Computed values

With DFT-r2SCAN, we obtain for substitutional Hf on an In site near the amorphous HfO2/amorphous In3GaZn2O8 interface (distance to interface 1 = 1.5 Å, in a-In3GaZn2O8, O coordination number 5) (remark: one site in one model; shallow levels aren't counted) a charge state stable throughout the band gap of amorphous In3GaZn2O8 of 1 e.